Simulation summary

compound, space group, system, method, remark, result
Ir1 Pd1 Te6, R-3, 193Ir Mössbauer resonance, r2SCAN+rVV10, -, iridium quadrupole splitting Δ -0.51 mm/s; Vzz at the Ir nucleus -3.33 ×10²¹ V/m²; asymmetry parameter η of the Ir EFG tensor 0.00
Au1 Ga1 Ge1, P63mc, -, DFT (r2SCAN), -, Vzz at the Au nucleus 39.9 ×10²¹ V/m²; asymmetry parameter η of the Au EFG tensor 0.00; magnitude of e²qQ/h at the Au site 528 MHz; frequency of the uppermost Au NQR line 264 MHz
Bi6 Hf1 O16 P2, C2, "Fe dopant on a Hf site (Fe_Hf), at the allowed chemical potentials that minimize its formation energy", r2SCAN with HSE06 band edges, further charges may be stable, defect formation energy at the valence band maximum (q = 0) 0.38 eV; defect formation energy at the valence band maximum (q = -1) 1.84 eV; defect formation energy at the valence band maximum (q = -2) 5.21 eV
Ag1 O3 Ta1, R-3c, "W dopant on a Ta site (W_Ta), at the chemical potentials of the host's decomposition phases", r2SCAN with HSE06 band edges, further charges may be stable, energy of defect formation with the Fermi level at the gap centre 0.44 eV
"ZnSnAs2 (101) (I-42d) with an AgInSe2 (101) (I-42d) overlayer, coincidence cell 2", -, -, hybrid DFT (HSE06), this method missed its lab check, VBO (AgInSe2 − ZnSnAs2) -0.29 eV; CBO (AgInSe2 − ZnSnAs2) -0.06 eV
F9 Hg1 K3 Ni2, P-3m1, -, r2SCAN+U, -, magnitude of e²qQ/h at the Ni site 0.131 MHz; frequency of the uppermost Ni NQR line 0.066 MHz
Al1 Fe6 V1, P4/mmm, -, r2SCAN with spin–orbit coupling, -, orbital moment of Al for c-axis magnetisation -0.002 μ_B; local orbital moment on Al for spin quantisation along the a axis -0.002 μ_B
Sm2O2Te, I4/mmm, -, DFT (r2SCAN), -, E_above_hull 0.0 meV per atom; DFT+SOC formation energy -3.208 eV atom⁻¹
Cu3AsO6, C2/c, -, DFT (r2SCAN), -, number of electrons in occupied 3d states per Cu atom 9.1; Cu 3d-band center vs. VBM (occupied states) -2.70 eV; number of electrons in occupied 4s states per As atom 0.6; As 4s-band center vs. VBM (occupied states) -10.23 eV; number of electrons in occupied 4p states per As atom 1.1; As 4p-band center vs. VBM (occupied states) -6.51 eV
Ag3 Au1 La2 Zn4, P-4m2, 197Au Mössbauer resonance, DFT (r2SCAN), -, gold quadrupole splitting Δ 0.92 mm/s; Vzz at the Au nucleus 8.65 ×10²¹ V/m²; asymmetry parameter η of the Au EFG tensor 0.00
Lu2 O4 Zn1, C2/m, -, DFT (r2SCAN), -, polaron-renormalized hole effective mass 6.3 m_0
Ce1 Pt1 Si1, I41md, -, DFT (r2SCAN), -, Vzz at the Pt nucleus 45.5 ×10²¹ V/m²; asymmetry parameter η of the Pt EFG tensor 0.01
Mg2 Se1 Te1, I-42d, "Mn dopant on a Mg site (Mn_Mg), at the allowed chemical potentials that minimize its formation energy", r2SCAN+rVV10 with HSE06 band edges, further charges may be stable, defect formation energy at the valence band maximum (q = +2) 0.51 eV; defect formation energy at the valence band maximum (q = +1) -0.05 eV; defect formation energy at the valence band maximum (q = 0) 0.17 eV
SrIrPdAl5, Imm2, -, DFT (r2SCAN), -, magnitude of e²qQ/h at the Ir site 53.4 MHz; frequency of the uppermost Ir NQR line 29.4 MHz
Ca3C3Se, P-6m2, -, HSE06 with spin–orbit coupling, -, intrinsic conductivity normalised by the relaxation time τ at 900 K 8.5e-05 ×10¹⁸ per Ω m s
Au2 Cu1 V1, P4/mmm, 197Au Mössbauer resonance, DFT (r2SCAN), -, gold quadrupole splitting Δ -0.54 mm/s; Vzz at the Au nucleus -5.06 ×10²¹ V/m²; asymmetry parameter η of the Au EFG tensor 0.00